Simulation summary

Calculations on substitutional I on the C site in 3C-carborundum (No. 216) (defects of charge +3 at 1 × 10²⁰ cm⁻³, no scattering by free electrons or holes) with r2SCAN + T-matrix and Boltzmann transport (remark: this method missed its lab check on dopants that give free carriers; the defect's scattering is probably a little low; may not be converged in the phonon mesh) yield a phonon thermal conductivity at 200 K of 219 W/m-K, a phonon thermal conductivity at 400 K of 143 W/m-K and a phonon thermal conductivity at 600 K of 108 W/m-K.